- bare α-Al2O3 (0001) substrate, surface Al atom (bonded to 3 O, and to I of the adsorbate; 0.8 Å above the adsorbate-free surface's top heavy atom; one of 3 alike) beside reacted SiI4 (split into I3Si (on Al and O) and I (on Al)), coverage 0.73 per nm²: r2SCAN ΔSCF on r2SCAN+rVV10 geometries (remark: its lab check passed, but had no case like this; its calibration, in a metal, may not carry over; other products may be lower) Al 2p3/2 core ionization energy (relative to the vacuum level of the surface with no adsorbate, calibrated using one experimental peak) 78.84 eV
- the gas-phase dissociative ionization e⁻ + MoO2Cl2(NHMe2) → MoOCl2(NHMe2) + O⁺ + 2 e⁻: PBE0-D3(BJ)//ωB97X-D3(BJ) (remark: not checked against measurements; a ground state's spin is unsure) thermodynamic threshold energy at 0 K 19.23 eV
- α-cristobalite SiO2(101) terminated by 4.9 non-geminal single silanol groups per nm², reaction O-SiMe3* + [AlMe2(OiPr)]2 → O-Al2Me3(OiPr)2* + SiMe4 (inhibitor's displacement; following O-H* + SiMe3(NMe2) → O-SiMe3* + HNMe2; the grafted Si is bonded to one O of the surface), 1.63 nm² cell: HSE06-D3(BJ)//r2SCAN+rVV10 (remark: not checked against measurements) forward reaction barrier from the adsorbed state 3.06 eV, TS energy vs. separated reactants 2.04 eV, backward barrier from the adsorbed products 3.40 eV, energetic span of the reaction path, desorption included (largest rise from any state to a later one) 3.06 eV
- gas-phase reaction GeCl2(NMe2)2 → GeCl(NMe2)2 + Cl: PBE0-D3(BJ) Ge-L bond length in the reactant (L = leaving ligand, bound through Cl) 2.156 Å, summed Wiberg-Mayer bond order to the departing ligand 0.82, relaxed force constant of the bond that breaks 227 N/m, Bader fragment charge of the leaving ligand before dissociation -0.57 e, D_e to unrelaxed fragments 408 kJ/mol